Computed values

Task: estimate the PET-OMAD-S (machine-learned potential) result for the neutral Ti vacancy in tetragonal Ti2NbCN2 (space group I4/mmm, no. 139) (pure-element reservoirs, 30-atom supercell).
Answer: defect formation enthalpy ΔHf 3.86 eV

Task: estimate the DFT-HSE06 result for neutral interstitial O in hexagonal Nb5Ge3 (supercell of 32 atoms, under germanium-rich conditions) (remark: doubtful: it includes the strain energy of another functional's geometry).
Answer: defect formation enthalpy ΔHf -3.81 eV